compound, system, theory, remark, energy relative to the unstrained cell [meV/atom], "mean in-plane stress, positive in tension [GPa]"
B2 AuMg, biaxially strained by +1.5% in the (001) plane, HSE12+SOC, "doubtful: the k-mesh, or the interpolation on it, may be too coarse", 2.571, 1.902